First-principles data

NaDyNiWO6 (#4) | r²SCAN+U | average electron effective mass 11.00 m₀
MgAlF5·2H2O (Imma) | r²SCAN | average electron effective mass 0.56 m₀
Cs8As2Te (#71) | r²SCAN+rVV10 | average electron effective mass 0.38 m₀
Cs2UI5Br (#8) | r²SCAN+U | average electron effective mass 30.00 m₀